First-principles data

At the PET-OMat-S (machine-learned potential) level, Fe5Pt3Ni2 [P4/mmm] shows a formation energy of -0.14 eV per atom. At the SevenNet-l3i5 (machine-learned potential) level, Li2TaNbS6 [R-3] shows a formation energy of -0.94 eV per atom.